## Ag1 Nd1 S3 Sr1 (C2/m)
r2SCAN shifted to the HSE06 gap results
remark: 4f levels left out
calculated energy difference ΔE (absorption onset minus band gap): 0.78 eV
photon energy hν at the 10 per micron onset of direct absorption: 3.41 eV
coefficient of direct absorption for 589 nm light: 0.046 per μm
theoretical maximum power conversion efficiency of a 0.5 μm thick solar cell from direct absorption: 10.4 %

## Cs1 Pr1 Si1 Te4 (P2₁/m)
r2SCAN+rVV10 shifted to the HSE06 gap results
remark: 4f levels left out
calculated energy difference ΔE (absorption onset minus band gap): 0.59 eV
photon energy hν at the 10 per micron onset of direct absorption: 2.66 eV
coefficient of direct absorption for 589 nm light: 0.70 per μm
theoretical maximum power conversion efficiency of a 0.5 μm thick solar cell from direct absorption: 15.3 %